Computed values

Ca diffusion in Rh (bulk)
functional: RPBE
remark: the same calculation in r2SCAN missed its lab check
energy of Ca in the substitutional position above its ground-state configuration there: 0.00 eV
energy of the Ca–vacancy pair on the Rh lattice sites above the Ca ground-state configuration there: 1.24 eV